Simulation summary

crystal	space group	system	theory	remark	result
Na2PtS2	Immm	(010) surface, 9.9 Å film	HSE06	-	calculated E$_{g}$^dir 1.450 eV
monoclinic NbTa$_{3}$W$_{8}$	Cm	-	r2SCAN	-	crystallographic density D$_{x}$ 17.67 g/cm^3; mean NN distance 2.733 Å; unit-cell edge length a 6.409 Å; cell length b 9.057 Å; unit-cell edge length c 7.006 Å; ∠(a, c) of the conventional cell 103.2 degrees
Y2NbIr3	P63/mmc	Ta substituting for Y, 1 in 12	HSE06	doubtful: it includes the strain energy of another functional's geometry	ΔE$_{sub}$ 1.65 eV
monoclinic As$_{4}$CaHfY$_{2}$	P2/m	-	HSE06	-	N(E) within ~0.4 eV of E$_{F}$ 0.098 states/eV per atom
PtAg	P-3m1	-	HSE06	-	N(E) within ~0.2 eV of E$_{F}$ 0.393 states/eV per atom; average Fermi velocity 9.031 10⁵ m/s
Sc2HfCu	P4/mmm	(110) surface, 4.4 Å film	r²SCAN+SOC	-	calculated E$_{g}$ 0.00 eV
rhombohedral As$_{4}$La$_{8}$PSe$_{3}$	R$\bar{3}$m	-	optB88-vdW	-	N(E) within ~0.4 eV of E$_{F}$ 0.383 states/eV per atom
kesterite-type Cu$_{2}$S$_{4}$SnZn	-	W$_{\mathrm{Sn}}$ defect, substitution level 1/4	HSE06	-	calculated maximum gap around the Fermi energy 0.943 eV; calculated ε(lowest unoccupied) − ε(highest occupied) 0.943 eV; M$_{tot}$ per cell 2 Bohr magnetons; maximum site-projected spin moment 1.189 Bohr magnetons
tetragonal Mo$_{2}$O$_{6}$V	P4$_{2}$/mnm	-	PBEsol	doubtful	bulk modulus B$_{0}$ 273 GPa
triclinic As$_{2}$CuMn$_{2}$O$_{8}$	P$\bar{1}$	H$_{\mathrm{i}}^{×}$ defect, supercell size: 26 atoms	LDA	doubtful: the cells may be in different spin or electronic states, so their differences needn't come from the stated change	M$_{tot}$ per cell 19 Bohr magnetons
tetragonal Al$_{3}$CuTi$_{4}$	P4/mmm	Sn$_{\mathrm{Al}}$ defect (site 2 of 2), substitution level 1/12	PBEsol	-	ΔE$_{sub}$ 0.08 eV
triclinic AgAuNa$_{2}$Pb$_{2}$Se$_{4}$	P$\bar{1}$	-	r2SCAN	-	volume per atom 27.5 Å³ per atom
ZrS2I2	C2/m	neutral Zr-on-S antisite (site 1 of 2), 30-atom cell, from the pure elements	MACE-MPA-0+D3(BJ) (machine-learned potential)	-	formation enthalpy 0.04 eV
VNbO4	P-421m	-	r2SCAN	-	unit-cell edge length a 4.679 Å; unit-cell edge length c 6.036 Å
tetragonal Ge$_{2}$Lu$_{2}$Mg	P4/mbm	(100) slab, slab thickness = 7.1 Å	BEEF-vdW	doubtful	N(E) within ~0.2 eV of E$_{F}$ 0.396 states/eV per atom
Ga2NP	-	(110) film, about 9 Å thick (on the ordered crystal's own axes), with Sb for the outermost P	r2SCAN	-	conduction band minimum below the vacuum level 3.67 eV
tetragonal Al$_{2}$MgPt$_{9}$	P4/mmm	Cd$_{\mathrm{Al}}$ defect, substitution level 1/8	PBEsol	-	N(E) within ~0.4 eV of E$_{F}$ 0.653 states/eV per atom
monoclinic S$_{2}$Sc$_{6}$SeTe$_{3}$	C2/m	-	PBEsol	-	Θ$_{D}$ (elastic) 356.0 K
ZrTa3C4	Pmmm	neutral Ta vacancy (site 2 of 2), 32-atom cell, from the pure elements	N12	doubtful: it includes the strain energy of another functional's geometry	formation enthalpy 5.97 eV
Fe3C-type Pt$_{3}$Si	-	(001) slab, slab thickness = 13.8 Å	r²SCAN+SOC	doubtful: it includes the strain energy of another functional's geometry	specific surface energy 1.78 J m-2
cubic Al$_{4}$LaLu$_{3}$O$_{12}$	Im$\bar{3}$m	-	r²SCAN+rVV10	doubtful: it includes the strain energy of another functional's geometry	ΔH$_{f}$ -3.59 eV/atom
rhombohedral Hg$_{2}$Se$_{4}$TeZn$_{3}$	R3m	(010) slab, slab thickness = 4.2 Å	rev-vdW-DF2	-	conduction band minimum below the vacuum level 4.04 eV
trigonal Cd$_{3}$HgTe$_{4}$	P3m1	(11$\bar{2}$0) slab, slab thickness = 9.2 Å	LDA	doubtful: it includes the strain energy of another functional's geometry	specific surface energy 0.31 J m-2
cubic CGa$_{2}$V$_{3}$	P4$_{1}$32	In$_{\mathrm{Ga}}$ defect, substitution level 1/8	r2SCAN	-	unit-cell edge length a 6.649 Å; average distance from the dopant site to its 12 nearest neighbors 2.749 Å; relative change in mean atomic volume 2.067 %
orthorhombic Pb$_{4}$SSe$_{3}$	Pmm2	S$_{\mathrm{i}}^{×}$ defect, supercell size: 32 atoms	r²SCAN+rVV10	-	maximum host-atom displacement 1.031 Å
Ir2PtCuAl8	P422	neutral Ir vacancy (next to 8 Al and 2 Pt), 24-atom cell, from the pure elements	LDA	doubtful: it includes the strain energy of another functional's geometry	formation enthalpy 2.11 eV
monoclinic HgIn$_{4}$Te$_{3}$	P2/c	(010) slab, slab thickness = 8.7 Å	HISS	doubtful: it includes the strain energy of another functional's geometry	specific surface energy 0.28 J m-2
MgPtIn	F-43m	-	MS-PBEl	-	volume per atom 21.1 Å³ per atom
monoclinic Mo$_{2}$V$_{7}$	C2/m	-	PET-OMAD-S (machine-learned potential)	-	frequency of the lowest Γ-point optical mode (negative values denote imaginary frequencies) 85.15 cm-1
1T-PtS$_{2}$	P$\bar{3}$m1	Ca$_{\mathrm{Pt}}$ defect, substitution level 1/9	rev-vdW-DF2	doubtful	ΔE$_{sub}$ -0.98 eV
orthorhombic In$_{2}$Mg$_{5}$Sr	Immm	Ge$_{\mathrm{In}}$ defect, substitution level 1/6	r2SCAN	-	ΔE$_{sub}$ -0.35 eV
trigonal Ca$_{3}$Ga$_{3}$Ge$_{2}$Pd	P31m	-	r²SCAN+SOC	-	N(E) within ~0.4 eV of E$_{F}$ 0.330 states/eV per atom